Computed values

compound  space group  case  theory  remark  result
molybdenum oxytetrachloride  #79  -  r2SCAN+rVV10  -  lattice parameter a 8.274 Å; c-axis length 3.996 Å; mass density 3.080 g/cm^3; average nearest-neighbor distance ⟨dNN⟩ 2.094 Å; ⟨dNN⟩ for Cl 2.293 Å
cubic BaFeO3  #221  substitutional Ge impurity at the Fe site, 1 in every 7 substituted  r2SCAN  -  lattice parameter a 3.957 Å; average nearest-neighbor distance at the 6-coordinate dopant site 1.958 Å; change in cell volume per atom 1.368 %
ordered W0.5Mo0.5S2  -  substitutional Sc impurity at the Mo site in a sheet, 1 in every 6 substituted  r2SCAN  -  lattice parameter a 3.225 Å; lattice constant b 5.587 Å; separation of the outermost nuclei along the surface normal 3.104 Å; average nearest-neighbor distance at the 6-coordinate dopant site 2.528 Å; ΔA_atom/A_atom 2.640 %
MnFePtNi  #44  substitutional Cu impurity at the Ni site, 1 in every 8 substituted  PBEsol  -  lattice parameter a 3.618 Å; lattice constant b 3.668 Å; c-axis length 7.305 Å; average nearest-neighbor distance at the 12-coordinate dopant site 2.599 Å; change in cell volume per atom 0.366 %
CaZnAl  -  (100) thin film, roughly 9 angstroms thick, using the ordered phase's crystallographic axes  PBEsol  -  lattice parameter a 7.198 Å; lattice constant b 7.767 Å; average nearest-neighbor distance ⟨dNN⟩ 2.781 Å; separation of the outermost nuclei along the surface normal 7.089 Å
nickel phosphorus triselenide  #12  substitutional Ge impurity at the P site, 1 in every 6 substituted  r2SCAN+rVV10  not the ground state  lattice parameter a 6.145 Å; lattice constant b 10.65 Å; c-axis length 6.901 Å; average nearest-neighbor distance at the 4-coordinate dopant site 2.321 Å; change in cell volume per atom -0.089 %
brownmillerite-type dicalcium aluminate  -  substitutional Ag impurity at the Al site (6-fold site), 12.5% Ag substitution  HSE06  -  lattice parameter a 14.49 Å; lattice constant b 5.481 Å; c-axis length 5.272 Å; average nearest-neighbor distance at the 6-coordinate dopant site 2.171 Å; change in cell volume per atom 3.099 %
PtZn3  I4/mmm  Pd substituting for Pt, 1 in 9  r2SCAN  -  lattice parameter a 3.741 Å; c-axis length 7.960 Å; average nearest-neighbor distance at the 12-coordinate dopant site 2.704 Å; change in cell volume per atom -0.033 %
YPtPdIn  -  (110) thin film, film thickness ~12 Å  PBEsol  -  lattice parameter a 4.735 Å; lattice constant b 6.696 Å; average nearest-neighbor distance ⟨dNN⟩ 2.816 Å; separation of the outermost nuclei along the surface normal 9.675 Å
V6PtIn  #200  substitutional Pd impurity at the Pt site, 1 in every 4 substituted  r2SCAN  -  lattice parameter a 4.858 Å; average nearest-neighbor distance at the 12-coordinate dopant site 2.702 Å; change in cell volume per atom 0.037 %
rhombohedral aluminum carbide  -  substitutional Sb impurity at the C site (5-fold site), 1 in every 27 substituted  r2SCAN  -  lattice parameter a 3.380 Å; c-axis length 25.30 Å; average nearest-neighbor distance at the 5-coordinate dopant site 2.442 Å; change in cell volume per atom 3.964 %
Sc3Zn2In  #123  substitutional W impurity at the Sc site (8-fold site), 1 in every 12 substituted  r2SCAN  -  lattice parameter a 3.327 Å; c-axis length 10.41 Å; average nearest-neighbor distance at the 8-coordinate dopant site 2.748 Å; change in cell volume per atom -2.631 %